DFT results

elpasolite Rb2NaYF6 by r²SCAN -> ΔEf -3.6 eV atom⁻¹
monoclinic AcCuSe2 (P2_1/c, no. 14) by r²SCAN -> ΔEf -1.5 eV atom⁻¹